[r²SCAN] ordered SrMg0.5Zn0.5 (110) surface [Fm-3m, #225], 5.6 Å film: mean distance to the nearest neighbour = 3.215 Å, distance between the film's outermost nuclei = 3.079 Å, shortest distance between two atoms = 3.154 Å
[GGA-PBEsol] LuAgSn, (10-10) film, about 8 Å thick, with Cu for the outermost Ag: mean distance to the nearest neighbour = 2.718 Å, height between the outermost atoms = 6.758 Å, distance from a replaced site to the nearest atom of the rest of the film = 2.551 Å
[r²SCAN] ordered Hg0.5Zn0.5Se0.5Te0.5 (100) surface [Pmn21, #31], 4.3 Å film: mean distance to the nearest neighbour = 2.505 Å, distance between the film's outermost nuclei = 2.948 Å, shortest distance between two atoms = 2.370 Å
[r²SCAN] IrRh3 (110) surface [Pmmm, #47], 10.9 Å film: mean distance to the nearest neighbour = 2.651 Å, distance between the film's outermost nuclei = 8.750 Å, shortest distance between two atoms = 2.619 Å
[r²SCAN] MgLaPdSi2 (100) surface [I-4m2, #119], 10.4 Å film: mean distance to the nearest neighbour = 2.598 Å, distance between the film's outermost nuclei = 8.936 Å, shortest distance between two atoms = 2.349 Å
[GGA-PBEsol] Y4ZnAl, (101) film, about 10 Å thick, with Sc for the outermost Y: mean distance to the nearest neighbour = 2.967 Å, height between the outermost atoms = 8.615 Å, distance from a replaced site to the nearest atom of the rest of the film = 2.810 Å
[r²SCAN] ScIn4N5 [I4/m], (100) surface, 14.6 Å film: mean distance to the nearest neighbour = 2.231 Å, distance between the film's outermost nuclei = 13.99 Å, shortest distance between two atoms = 2.135 Å
[r²SCAN] Ti2CuAl4 (11-20) surface [R3m, #160], 7.0 Å film: mean distance to the nearest neighbour = 2.660 Å, distance between the film's outermost nuclei = 5.600 Å, shortest distance between two atoms = 2.476 Å
[GGA-PBEsol] DyNiIn2 (010) surface [Cmcm, #63], 10.2 Å film: mean distance to the nearest neighbour = 2.713 Å, distance between the film's outermost nuclei = 8.439 Å, shortest distance between two atoms = 2.623 Å
[HSE] barium metatitanate (010) surface [C2/c, #15], 10.8 Å film: mean distance to the nearest neighbour = 1.941 Å, distance between the film's outermost nuclei = 10.07 Å, shortest distance between two atoms = 1.707 Å
[r²SCAN] TiNbVIr (110) surface [F-43m, #216], 8.7 Å film: mean distance to the nearest neighbour = 2.567 Å, distance between the film's outermost nuclei = 6.897 Å, shortest distance between two atoms = 2.471 Å
[r²SCAN] Pd2CuIn (100) surface [I4/mmm, #139], 4.1 Å film: mean distance to the nearest neighbour = 2.640 Å, distance between the film's outermost nuclei = 2.435 Å, shortest distance between two atoms = 2.593 Å